{"compound": "Mo2TiS5Se", "space_group": "P3m1", "method": "PBE+D3(BJ)", "formation energy [eV/atom]": -1.04}
{"compound": "Fe4CoPt3", "space_group": "I4/mmm", "method": "DFT (PBE)", "lattice parameter along the a axis [Å]": 3.811, "cell parameter along the c axis [Å]": 14.73, "calculated density [g/cm^3]": 13.46, "mean nearest-neighbour distance [Å]": 2.629, "minimum distance from Co to its nearest neighbors [Å]": 2.607, "maximum distance from Co to its first-shell neighbors [Å]": 2.695}
{"compound": "LaFeSi", "space_group": "P4/nmm", "system": "uniaxial ε_[110] = +1%, ε_⊥ = 0", "method": "MACE-MPA-0 (machine-learned potential)", "strain energy [meV atom⁻¹]": 0.948, "uniaxial stress (tension positive) [GPa]": 1.525}
{"compound": "Hf4C3N", "space_group": "R-3m", "system": "-2.4% biaxial strain in the (11-20) plane", "method": "PET-OMat-S (machine-learned potential)", "cell volume per atom [Å³ per atom]": 11.9}
{"compound": "ordered Sr0.5Ca0.5ZrO3", "space_group": "Imm2", "system": "at p = 20 GPa", "method": "PBE0@PBE", "computed minimum direct band gap [eV]": 6.543}
{"compound": "SrIn2P2", "space_group": "P63/mmc", "system": "-1.5% axial strain in the [0001] direction", "method": "DFT (PBE)", "conduction-band effective mass [m_0]": 0.06}
{"compound": "LiAu2", "space_group": "P-3m1", "method": "PBE+D3(BJ)", "near-Fermi-level density of states (DOS, window half-width ≈ 0.2 eV) [states/eV per atom]": 0.248, "average Fermi velocity [10⁵ m/s]": 11.97}
{"compound": "AgTe", "space_group": "F-43m", "experiment": "AgTe (orthorhombic, Pnma): band gap 0.73 eV", "method": "MS2", "computed bandgap energy [eV]": 0.00}
{"compound": "SrTi2ZrO6", "space_group": "P4/mmm", "system": "at p = 12 GPa", "method": "DFT (PBEsol)", "near-Fermi-level density of states (DOS, window half-width ≈ 0.2 eV) [states/eV per atom]": 0.444}
{"compound": "W3MoS4Se4", "space_group": "P3m1", "method": "PET-OMat-S+D3(BJ) (machine-learned potential)", "cell volume per atom [Å³ per atom]": 18.7}
{"compound": "3R-MoSe2", "space_group": "R3m", "system": "(0001) in-plane biaxial strain of +2%", "method": "PBE+D3(BJ)", "ε_zz (z normal to the (0001) plane) [%]": -1.225}
{"compound": "LaSb5O12", "space_group": "R-3m", "system": "+1.5% biaxial strain in the (0001) plane", "method": "DFT (PBE)", "computed minimum direct band gap [eV]": 3.277}